Computed values

evGW0@PBEsol gives In3BP3Sb (#38) a calculated minimum direct energy gap of 0.762 eV. DFT-HSE06 predicts that LaAuO2 (R-3m) has a calculated minimum direct energy gap of 3.841 eV.